Simulation summary

According to HSE06+BSE, C4H12F4O2S2Pb2 [P-1] (pressure: 4.5 GPa) has an Eb^exc of the direct-exciton ground state of 1.065 eV, a lowest bright exciton energy of 4.223 eV and an index of refraction at 589 nm (excitons included) of 1.975.
According to DFT-PBEsol, ZnSeO4 [I41/a] (on the lattice of ZnMoO4) has a hole effective mass (harmonic mean over directions) of 2.564 m0.